| formula | symmetry | method | result |
|---|---|---|---|
| stibioclaudetite (SbAsO3) | P2_1/c | rev-vdW-DF2 | D_calc 5.02 g/cm³; decomposition energy ΔEd (compound minus competing phases) -17 meV atom⁻¹ |
| trigonal LiBiWO6 | P312 | HSE | calculated Eg (direct) 2.43 eV |